{"formula": "AgSeO₃", "sg": "P2₁/m", "xc": "DFT (PBEsol)", "atomic volume [Å³/atom]": 12.2}